Relaxed structures from a DFT study of these cases:
- H in place of one Ru atom in the top plane of the Ru(10-11) surface; H sits at the side of the vacancy
- H in place of one Ru atom 0.3 Å below the Ru(10-11) surface; H sits at the side of the vacancy
- H in place of one Ru atom 2.3 Å below the Ru(10-11) surface; H sits at the side of the vacancy
- H in place of one Ru atom 4.4 Å below the Ru(10-11) surface; H sits at the side of the vacancy

They can include metastable forms, forms that only their symmetry keeps from distorting, and reference structures, such as a clean host or a free molecule. Many lattices were held, and may come from another functional. Learned potentials proposed many of the starting structures, and made any amorphous part.

A slab (1 H and 59 Ru atoms), relaxed in rev-vdW-DF2 with the first 20 atoms held:
60
Lattice="8.3445 0 0 -2.6488 7.9129 0 0 0 24.1" pbc="T T F"
Ru 7.756 1.501 5.5
Ru 5.557 3.083 5.5
Ru 3.358 4.666 5.5
Ru 1.16 6.248 5.5
Ru -1.039 7.831 5.5
Ru 4.023 0.952 5.843
Ru 1.825 2.535 5.843
Ru -0.374 4.117 5.843
Ru 5.772 5.7 5.843
Ru 3.573 7.283 5.843
Ru 5.997 1.376 7.556
Ru 3.798 2.958 7.556
Ru 1.6 4.541 7.556
Ru -0.599 6.123 7.556
Ru 5.547 7.706 7.556
Ru 2.264 0.827 7.899
Ru 0.066 2.41 7.899
Ru 6.212 3.992 7.899
Ru 4.013 5.575 7.899
Ru 1.814 7.158 7.899
Ru 4.24 1.251 9.621
Ru 2.039 2.832 9.612
Ru -0.159 4.417 9.621
Ru 5.987 5.999 9.619
Ru 3.788 7.582 9.619
Ru 0.509 0.707 9.963
Ru 6.649 2.286 9.962
Ru 4.45 3.867 9.958
Ru 2.254 5.447 9.958
Ru 0.058 7.031 9.962
Ru 2.477 1.121 11.661
Ru 0.277 2.705 11.661
Ru 6.43 4.298 11.662
Ru 4.228 5.874 11.664
Ru 2.035 7.462 11.662
Ru 7.103 0.578 12.019
Ru 4.885 2.164 12.024
Ru 2.694 3.743 12.019
Ru 0.502 5.319 12.024
Ru -1.706 6.919 12.019
Ru 6.873 2.574 13.745
Ru 0.259 7.334 13.745
Ru 0.715 0.992 13.775
Ru 4.669 4.159 13.752
Ru 2.462 5.748 13.752
Ru 5.335 0.443 14.087
Ru 3.121 2.025 14.059
Ru 0.93 3.602 14.059
Ru -1.273 5.2 14.087
Ru 4.876 6.774 14.08
Ru 7.354 0.916 15.741
Ru 5.075 2.456 15.727
Ru 2.937 4.08 15.738
Ru 0.719 5.592 15.727
Ru -1.465 7.264 15.741
Ru 3.593 0.315 16.03
Ru -0.842 3.507 16.03
Ru 5.325 5.045 16.009
Ru 3.095 6.651 16.009
H 0.282 0.391 16.919

A slab (1 H and 59 Ru atoms), relaxed in rev-vdW-DF2 with the first 20 atoms held:
60
Lattice="8.3445 0 0 -2.6488 7.9129 0 0 0 24.1" pbc="T T F"
Ru 7.756 1.501 5.5
Ru 5.557 3.083 5.5
Ru 3.358 4.666 5.5
Ru 1.16 6.248 5.5
Ru -1.039 7.831 5.5
Ru 4.023 0.952 5.843
Ru 1.825 2.535 5.843
Ru -0.374 4.117 5.843
Ru 5.772 5.7 5.843
Ru 3.573 7.283 5.843
Ru 5.997 1.376 7.556
Ru 3.798 2.958 7.556
Ru 1.6 4.541 7.556
Ru -0.599 6.123 7.556
Ru 5.547 7.706 7.556
Ru 2.264 0.827 7.899
Ru 0.066 2.41 7.899
Ru 6.212 3.992 7.899
Ru 4.013 5.575 7.899
Ru 1.814 7.158 7.899
Ru 4.239 1.252 9.621
Ru 2.038 2.833 9.614
Ru -0.159 4.418 9.622
Ru 5.987 5.999 9.616
Ru 3.788 7.582 9.619
Ru 0.51 0.707 9.964
Ru 6.649 2.286 9.962
Ru 4.45 3.867 9.958
Ru 2.254 5.448 9.957
Ru 0.058 7.032 9.961
Ru 2.479 1.122 11.66
Ru 0.275 2.705 11.664
Ru 6.431 4.297 11.666
Ru 4.228 5.875 11.661
Ru 2.037 7.462 11.665
Ru 7.099 0.582 12.019
Ru 4.888 2.165 12.027
Ru 2.693 3.742 12.018
Ru 0.501 5.316 12.027
Ru -1.708 6.921 12.013
Ru 2.466 5.747 13.749
Ru 0.265 7.338 13.743
Ru 0.716 0.991 13.773
Ru 6.879 2.581 13.767
Ru 4.666 4.154 13.753
Ru 5.338 0.444 14.077
Ru 3.116 2.025 14.065
Ru 0.935 3.601 14.063
Ru -1.275 5.224 14.082
Ru 4.879 6.763 14.068
Ru 7.338 0.891 15.721
Ru 5.062 2.466 15.733
Ru 2.941 4.085 15.739
Ru 0.715 5.584 15.726
Ru -1.454 7.25 15.72
Ru 3.592 0.302 16.025
Ru 5.34 5.052 16.009
Ru 3.094 6.662 16.006
Ru -0.838 3.508 16.056
H -0.624 1.987 17.067

A slab (1 H and 59 Ru atoms), relaxed in rev-vdW-DF2 with the first 20 atoms held:
60
Lattice="8.3445 0 0 -2.6488 7.9129 0 0 0 24.1" pbc="T T F"
Ru 7.756 1.501 5.5
Ru 5.557 3.083 5.5
Ru 3.358 4.666 5.5
Ru 1.16 6.248 5.5
Ru -1.039 7.831 5.5
Ru 4.023 0.952 5.843
Ru 1.825 2.535 5.843
Ru -0.374 4.117 5.843
Ru 5.772 5.7 5.843
Ru 3.573 7.283 5.843
Ru 5.997 1.376 7.556
Ru 3.798 2.958 7.556
Ru 1.6 4.541 7.556
Ru -0.599 6.123 7.556
Ru 5.547 7.706 7.556
Ru 2.264 0.827 7.899
Ru 0.066 2.41 7.899
Ru 6.212 3.992 7.899
Ru 4.013 5.575 7.899
Ru 1.814 7.158 7.899
Ru 4.239 1.252 9.622
Ru 2.039 2.832 9.616
Ru -0.159 4.417 9.624
Ru 5.988 5.999 9.617
Ru 3.787 7.581 9.618
Ru 0.507 0.707 9.962
Ru 6.649 2.287 9.963
Ru 4.45 3.867 9.957
Ru 2.254 5.447 9.958
Ru 0.059 7.033 9.962
Ru 2.476 1.122 11.655
Ru 0.275 2.704 11.661
Ru 6.429 4.298 11.666
Ru 4.228 5.873 11.665
Ru 2.035 7.457 11.668
Ru 7.1 0.577 12.019
Ru 4.885 2.164 12.026
Ru 2.694 3.743 12.019
Ru 0.502 5.319 12.03
Ru -1.706 6.916 12.019
Ru 6.87 2.581 13.741
Ru 0.261 7.343 13.744
Ru 0.717 0.993 13.774
Ru 4.665 4.159 13.751
Ru 2.464 5.742 13.758
Ru 0.928 3.6 14.048
Ru 5.342 0.445 14.094
Ru 3.121 2.022 14.061
Ru -1.269 5.204 14.1
Ru 4.875 6.766 14.072
Ru 7.341 0.906 15.714
Ru 5.074 2.467 15.741
Ru -1.473 7.253 15.718
Ru 2.931 4.076 15.761
Ru 0.743 5.616 15.752
Ru 3.574 0.313 16.026
Ru -0.853 3.473 16.037
Ru 5.328 5.048 16.013
Ru 3.113 6.668 16.016
H 0.981 4.033 16.598

A slab (1 H and 59 Ru atoms), relaxed in rev-vdW-DF2 with the first 20 atoms held:
60
Lattice="8.3445 0 0 -2.6488 7.9129 0 0 0 24.1" pbc="T T F"
Ru 7.756 1.501 5.5
Ru 5.557 3.083 5.5
Ru 3.358 4.666 5.5
Ru 1.16 6.248 5.5
Ru -1.039 7.831 5.5
Ru 4.023 0.952 5.843
Ru 1.825 2.535 5.843
Ru -0.374 4.117 5.843
Ru 5.772 5.7 5.843
Ru 3.573 7.283 5.843
Ru 5.997 1.376 7.556
Ru 3.798 2.958 7.556
Ru 1.6 4.541 7.556
Ru -0.599 6.123 7.556
Ru 5.547 7.706 7.556
Ru 2.264 0.827 7.899
Ru 0.066 2.41 7.899
Ru 6.212 3.992 7.899
Ru 4.013 5.575 7.899
Ru 1.814 7.158 7.899
Ru 4.238 1.249 9.622
Ru 2.041 2.836 9.622
Ru -0.161 4.415 9.622
Ru 5.987 5.997 9.613
Ru 3.785 7.582 9.612
Ru 0.51 0.712 9.963
Ru 6.65 2.289 9.964
Ru 4.451 3.864 9.958
Ru 2.251 5.446 9.957
Ru 0.06 7.033 9.962
Ru 2.48 1.128 11.667
Ru 0.281 2.711 11.672
Ru 6.411 4.284 11.685
Ru 4.23 5.875 11.652
Ru 2.026 7.439 11.679
Ru 7.091 0.586 12.004
Ru 4.896 2.154 12.023
Ru 2.7 3.746 12.013
Ru 0.483 5.323 12.023
Ru -1.701 6.911 12.009
Ru 4.64 4.173 13.748
Ru 2.482 5.725 13.738
Ru 0.72 1.001 13.751
Ru 6.869 2.575 13.773
Ru 0.265 7.332 13.76
Ru 4.875 6.773 14.035
Ru 5.327 0.435 14.072
Ru 3.105 2.039 14.083
Ru 0.948 3.595 14.088
Ru -1.272 5.188 14.084
Ru 7.319 0.89 15.735
Ru 5.11 2.469 15.729
Ru 0.746 5.651 15.724
Ru -1.474 7.216 15.731
Ru 3.565 0.332 16.022
Ru 1.361 1.887 16.007
Ru -0.792 3.492 16.043
Ru 5.199 5.148 16.033
Ru 3.19 6.583 16.013
H 5.851 3.615 16.992

A slab (1 H and 59 Ru atoms), relaxed in rev-vdW-DF2 with the first 20 atoms held:
60
Lattice="8.3445 0 0 -2.6488 7.9129 0 0 0 24.1" pbc="T T F"
Ru 7.756 1.501 5.5
Ru 5.557 3.083 5.5
Ru 3.358 4.666 5.5
Ru 1.16 6.248 5.5
Ru -1.039 7.831 5.5
Ru 4.023 0.952 5.843
Ru 1.825 2.535 5.843
Ru -0.374 4.117 5.843
Ru 5.772 5.7 5.843
Ru 3.573 7.283 5.843
Ru 5.997 1.376 7.556
Ru 3.798 2.958 7.556
Ru 1.6 4.541 7.556
Ru -0.599 6.123 7.556
Ru 5.547 7.706 7.556
Ru 2.264 0.827 7.899
Ru 0.066 2.41 7.899
Ru 6.212 3.992 7.899
Ru 4.013 5.575 7.899
Ru 1.814 7.158 7.899
Ru 4.238 1.249 9.62
Ru 2.042 2.837 9.623
Ru -0.16 4.416 9.622
Ru 5.988 5.996 9.612
Ru 3.785 7.581 9.613
Ru 0.511 0.71 9.962
Ru 6.651 2.289 9.962
Ru 4.453 3.863 9.956
Ru 2.25 5.446 9.955
Ru 0.059 7.034 9.962
Ru 2.48 1.127 11.665
Ru 0.284 2.71 11.67
Ru 6.411 4.284 11.682
Ru 4.229 5.874 11.651
Ru 2.026 7.436 11.681
Ru 7.096 0.582 12.008
Ru 4.898 2.149 12.023
Ru 2.696 3.746 12.018
Ru 0.485 5.322 12.024
Ru -1.699 6.915 12.011
Ru 4.645 4.175 13.735
Ru 2.487 5.733 13.737
Ru 0.725 1 13.754
Ru 6.862 2.576 13.752
Ru 0.267 7.33 13.763
Ru 4.879 6.771 14.041
Ru 5.329 0.441 14.081
Ru 3.11 2.034 14.083
Ru 0.948 3.593 14.062
Ru -1.27 5.187 14.087
Ru 7.316 0.894 15.739
Ru 5.117 2.499 15.726
Ru 0.758 5.652 15.742
Ru -1.471 7.216 15.741
Ru 3.57 0.333 16.022
Ru 1.386 1.888 16.028
Ru -0.846 3.494 16.039
Ru 5.21 5.109 16.012
Ru 3.193 6.576 16.018
H 0.837 3.725 16.632

A slab (1 H and 59 Ru atoms), relaxed in rev-vdW-DF2 with the first 20 atoms held:
60
Lattice="8.3445 0 0 -2.6488 7.9129 0 0 0 24.1" pbc="T T F"
Ru 7.756 1.501 5.5
Ru 5.557 3.083 5.5
Ru 3.358 4.666 5.5
Ru 1.16 6.248 5.5
Ru -1.039 7.831 5.5
Ru 4.023 0.952 5.843
Ru 1.825 2.535 5.843
Ru -0.374 4.117 5.843
Ru 5.772 5.7 5.843
Ru 3.573 7.283 5.843
Ru 5.997 1.376 7.556
Ru 3.798 2.958 7.556
Ru 1.6 4.541 7.556
Ru -0.599 6.123 7.556
Ru 5.547 7.706 7.556
Ru 2.264 0.827 7.899
Ru 0.066 2.41 7.899
Ru 6.212 3.992 7.899
Ru 4.013 5.575 7.899
Ru 1.814 7.158 7.899
Ru 4.222 1.248 9.632
Ru 2.046 2.842 9.616
Ru -0.157 4.4 9.632
Ru 5.983 6 9.61
Ru 3.791 7.578 9.61
Ru 0.512 0.711 9.962
Ru 6.648 2.285 9.96
Ru 4.455 3.871 9.961
Ru 2.257 5.453 9.961
Ru 0.056 7.029 9.96
Ru 2.486 1.128 11.67
Ru 0.281 2.715 11.67
Ru 6.422 4.291 11.659
Ru 4.231 5.878 11.668
Ru 2.031 7.452 11.659
Ru 7.091 0.586 12.001
Ru 4.904 2.161 12.01
Ru 2.692 3.74 12.02
Ru 0.493 5.336 12.01
Ru -1.695 6.91 12.001
H 0.145 0.2 13.125
Ru 6.854 2.573 13.744
Ru 0.265 7.316 13.744
Ru 4.671 4.141 13.757
Ru 2.445 5.744 13.757
Ru 5.34 0.436 14.066
Ru 3.076 2.002 14.082
Ru 0.923 3.553 14.082
Ru -1.282 5.202 14.066
Ru 4.872 6.769 14.075
Ru 7.357 0.903 15.704
Ru 5.09 2.453 15.722
Ru 2.913 4.046 15.738
Ru 0.711 5.605 15.722
Ru -1.478 7.263 15.704
Ru 1.348 1.872 15.94
Ru 3.563 0.294 16.01
Ru -0.851 3.471 16.01
Ru 5.321 5.071 16.03
Ru 3.121 6.654 16.03

A slab (1 H and 59 Ru atoms), relaxed in rev-vdW-DF2 with the first 20 atoms held:
60
Lattice="8.3445 0 0 -2.6488 7.9129 0 0 0 24.1" pbc="T T F"
Ru 7.756 1.501 5.5
Ru 5.557 3.083 5.5
Ru 3.358 4.666 5.5
Ru 1.16 6.248 5.5
Ru -1.039 7.831 5.5
Ru 4.023 0.952 5.843
Ru 1.825 2.535 5.843
Ru -0.374 4.117 5.843
Ru 5.772 5.7 5.843
Ru 3.573 7.283 5.843
Ru 5.997 1.376 7.556
Ru 3.798 2.958 7.556
Ru 1.6 4.541 7.556
Ru -0.599 6.123 7.556
Ru 5.547 7.706 7.556
Ru 2.264 0.827 7.899
Ru 0.066 2.41 7.899
Ru 6.212 3.992 7.899
Ru 4.013 5.575 7.899
Ru 1.814 7.158 7.899
Ru 4.227 1.25 9.627
Ru 2.043 2.838 9.615
Ru -0.156 4.405 9.627
Ru 5.986 6.001 9.618
Ru 3.79 7.581 9.618
Ru 0.508 0.706 9.959
Ru 6.647 2.287 9.959
Ru 4.453 3.867 9.958
Ru 2.253 5.45 9.958
Ru 0.059 7.029 9.959
Ru 2.479 1.11 11.672
Ru 0.266 2.703 11.673
Ru 6.424 4.301 11.659
Ru 4.228 5.874 11.662
Ru 2.039 7.457 11.659
Ru 7.104 0.555 12.017
Ru 4.903 2.166 12.007
Ru 2.704 3.756 12.015
Ru 0.497 5.337 12.007
Ru -1.728 6.913 12.017
H 1.352 1.878 12.967
Ru 6.852 2.574 13.741
Ru 0.266 7.315 13.741
Ru 4.679 4.156 13.763
Ru 2.456 5.756 13.763
Ru 4.887 6.789 14.028
Ru 5.339 0.444 14.058
Ru 3.089 2.011 14.105
Ru 0.926 3.568 14.105
Ru -1.274 5.203 14.058
Ru 7.384 0.903 15.664
Ru 5.097 2.463 15.729
Ru 2.923 4.061 15.746
Ru 0.718 5.615 15.729
Ru -1.488 7.289 15.664
Ru 3.571 0.295 16.007
Ru 1.361 1.89 15.994
Ru -0.854 3.48 16.007
Ru 5.335 5.092 16.031
Ru 3.135 6.676 16.03

A slab (1 H and 59 Ru atoms), relaxed in rev-vdW-DF2 with the first 20 atoms held:
60
Lattice="8.3445 0 0 -2.6488 7.9129 0 0 0 24.1" pbc="T T F"
Ru 7.756 1.501 5.5
Ru 5.557 3.083 5.5
Ru 3.358 4.666 5.5
Ru 1.16 6.248 5.5
Ru -1.039 7.831 5.5
Ru 4.023 0.952 5.843
Ru 1.825 2.535 5.843
Ru -0.374 4.117 5.843
Ru 5.772 5.7 5.843
Ru 3.573 7.283 5.843
Ru 5.997 1.376 7.556
Ru 3.798 2.958 7.556
Ru 1.6 4.541 7.556
Ru -0.599 6.123 7.556
Ru 5.547 7.706 7.556
Ru 2.264 0.827 7.899
Ru 0.066 2.41 7.899
Ru 6.212 3.992 7.899
Ru 4.013 5.575 7.899
Ru 1.814 7.158 7.899
Ru 4.246 1.253 9.605
Ru 2.032 2.827 9.601
Ru -0.164 4.407 9.6
Ru 5.987 6.006 9.605
Ru 3.794 7.589 9.614
Ru 0.484 0.718 9.973
Ru 6.674 2.27 9.974
Ru 4.454 3.876 9.951
Ru 2.249 5.444 9.961
Ru 0.064 7.036 9.951
Ru 2.479 1.116 11.65
Ru 6.418 4.286 11.651
Ru 4.244 5.862 11.652
Ru 2.013 7.468 11.653
Ru 7.099 0.587 11.978
Ru 4.9 2.161 11.998
Ru 2.697 3.733 11.992
Ru 0.485 5.323 11.991
Ru -1.704 6.915 11.998
H 0.855 3.505 12.22
Ru 0.713 0.982 13.74
Ru 6.852 2.57 13.74
Ru 4.663 4.153 13.742
Ru 2.454 5.728 13.725
Ru 0.26 7.322 13.743
Ru 5.318 0.426 14.061
Ru 3.11 2.011 14.052
Ru 0.925 3.602 14.064
Ru -1.279 5.17 14.052
Ru 4.863 6.759 14.063
Ru 7.31 0.881 15.712
Ru 5.137 2.472 15.698
Ru 2.917 4.055 15.725
Ru 0.722 5.636 15.725
Ru -1.484 7.238 15.699
Ru 3.566 0.321 16.01
Ru 1.361 1.899 16.018
Ru -0.829 3.476 16.017
Ru 5.318 5.065 16.01
Ru 3.108 6.636 16.013

A slab (1 H and 59 Ru atoms), relaxed in rev-vdW-DF2 with the first 20 atoms held:
60
Lattice="8.3445 0 0 -2.6488 7.9129 0 0 0 24.1" pbc="T T F"
Ru 7.756 1.501 5.5
Ru 5.557 3.083 5.5
Ru 3.358 4.666 5.5
Ru 1.16 6.248 5.5
Ru -1.039 7.831 5.5
Ru 4.023 0.952 5.843
Ru 1.825 2.535 5.843
Ru -0.374 4.117 5.843
Ru 5.772 5.7 5.843
Ru 3.573 7.283 5.843
Ru 5.997 1.376 7.556
Ru 3.798 2.958 7.556
Ru 1.6 4.541 7.556
Ru -0.599 6.123 7.556
Ru 5.547 7.706 7.556
Ru 2.264 0.827 7.899
Ru 0.066 2.41 7.899
Ru 6.212 3.992 7.899
Ru 4.013 5.575 7.899
Ru 1.814 7.158 7.899
Ru 4.245 1.254 9.609
Ru 2.032 2.821 9.608
Ru -0.169 4.405 9.607
Ru 5.989 6.006 9.609
Ru 3.793 7.587 9.615
Ru 0.481 0.703 9.973
Ru 6.66 2.262 9.973
Ru 4.46 3.876 9.952
Ru 2.264 5.463 9.957
Ru 0.062 7.042 9.953
H 0.957 3.65 10.982
Ru 2.482 1.118 11.657
Ru 6.418 4.291 11.657
Ru 4.243 5.859 11.657
Ru 2.012 7.467 11.657
Ru 7.099 0.588 11.977
Ru 4.906 2.164 12.001
Ru 2.674 3.739 12.02
Ru 0.498 5.307 12.019
Ru -1.704 6.921 12
Ru 0.717 1.005 13.729
Ru 6.871 2.582 13.73
Ru 4.66 4.157 13.741
Ru 2.458 5.735 13.731
Ru 0.264 7.322 13.742
Ru 5.324 0.435 14.066
Ru 3.113 2.017 14.054
Ru 0.943 3.627 14.052
Ru -1.276 5.176 14.054
Ru 4.869 6.77 14.066
Ru 7.314 0.889 15.711
Ru 5.144 2.481 15.699
Ru 2.917 4.058 15.727
Ru 0.722 5.637 15.727
Ru -1.479 7.248 15.699
Ru 3.57 0.327 16.009
Ru 1.359 1.905 16.015
Ru -0.824 3.477 16.015
Ru 5.321 5.072 16.009
Ru 3.112 6.644 16.015
